We ran LDA on Sc3In3Ga2BAl3N12 (P3) and found that its mixing enthalpy with respect to P31m Sc<sub>3</sub>Ga<sub>5</sub>BAl<sub>3</sub>N<sub>12</sub> and P31m Sc<sub>3</sub>In<sub>5</sub>BAl<sub>3</sub>N<sub>12</sub> is 8.028 meV atom⁻¹.